First-principles data

compound	symmetry	system	functional	remark	result
tetragonal BaSr4Ca	P4/mmm	-	BEEF-vdW	-	density of electronic states g(E) within roughly 0.2 eV on either side of the Fermi level 1.334 states/eV per atom
BaMgAu2Al2	P-3m1	-	DFT-r2SCAN	-	density of electronic states g(E) within roughly 0.2 eV on either side of the Fermi level 0.388 states/eV per atom
trigonal K2AlF6	P-3m1	(10-10) surface, 9.7 Å film	HISS	doubtful: a missing or small moment may come from starting with too little spin, or none	density of electronic states g(E) within roughly 0.2 eV on either side of the Fermi level 0.627 states/eV per atom
monoclinic MnNi3Ga	C2/c	-	DFT-HSE06	-	density of electronic states g(E) within roughly 0.2 eV on either side of the Fermi level 0.295 states/eV per atom; spin polarisation near the Fermi level -10.66 %; largest single-site spin moment (m_max) 3.880 μB
tetragonal SrMgLaIn	P4mm	(110) surface, 11.1 Å film	r²SCAN+SOC	-	density of electronic states g(E) within roughly 0.2 eV on either side of the Fermi level 0.916 states/eV per atom
tetragonal Hf2PdGe2	P4/mbm	(100) surface, 9.8 Å film	HSE12	-	density of electronic states g(E) within roughly 0.2 eV on either side of the Fermi level 0.399 states/eV per atom
orthorhombic Ir2Rh	Immm	(001) surface, 4.0 Å film	HISS	-	density of electronic states g(E) within roughly 0.2 eV on either side of the Fermi level 0.969 states/eV per atom
tetragonal BaIrGe	P4/nmm	-	DFT-PBEsol	-	density of electronic states g(E) within roughly 0.2 eV on either side of the Fermi level 0.753 states/eV per atom; VRH shear modulus G 20.20 GPa; VRH-averaged elastic modulus E 48.06 GPa; C11 114.0 GPa; C12 34.13 GPa; C13 11.98 GPa
SrLaZn2Si2	P-3m1	-	r²SCAN+D4	-	density of electronic states g(E) within roughly 0.2 eV on either side of the Fermi level 0.368 states/eV per atom
orthorhombic La2Ir2Cu	Immm	(100) surface, 8.6 Å film	BEEF-vdW	doubtful	density of electronic states g(E) within roughly 0.2 eV on either side of the Fermi level 0.718 states/eV per atom
CoB	Pnma	(110) surface, 3.9 Å film	DFT-PBEsol	-	density of electronic states g(E) within roughly 0.2 eV on either side of the Fermi level 0.794 states/eV per atom; spin polarisation near the Fermi level -19.62 %; largest single-site spin moment (m_max) 0.644 μB
C14 HfFe2	P63/mmc	(10-10) surface, 8.4 Å film	r²SCAN+rVV10	-	density of electronic states g(E) within roughly 0.2 eV on either side of the Fermi level 0.751 states/eV per atom; spin polarisation near the Fermi level -28.93 %; largest single-site spin moment (m_max) 2.987 μB
rhombohedral LaScP2	R-3m	-	DFT-HSE06	-	density of electronic states g(E) within roughly 0.2 eV on either side of the Fermi level 0.074 states/eV per atom
tetragonal Nb2MoZn	P4/mmm	-	TASK	-	density of electronic states g(E) within roughly 0.2 eV on either side of the Fermi level 0.426 states/eV per atom; Fermi velocity averaged over the Fermi surface 4.664 10⁵ m/s
Zr4GeC2As	-	(11-20) film, about 8 Å thick, with Sc for the outermost Zr	DFT-r2SCAN	-	density of electronic states g(E) within roughly 0.2 eV on either side of the Fermi level 0.333 states/eV per atom
tetragonal MgTi	P4/nmm	(101) surface, 16.4 Å film	DFT-PBEsol	-	density of electronic states g(E) within roughly 0.2 eV on either side of the Fermi level 0.785 states/eV per atom